Simulation summary

RPBE//r2SCAN+rVV10 gives the reaction H* → H(g) (desorption of a radical) at a surface In atom on otherwise clean InAs(110) (a neighbouring As bears nothing, 1.57 nm² cell) (remark: not checked against measurements) a desorption energy of 1.22 eV.